Compound & Space group & Method & Volume [Å³/atom] \\
\hline
Rb2InAlH4 & Pmma & r2SCAN meta-GGA & 23 \\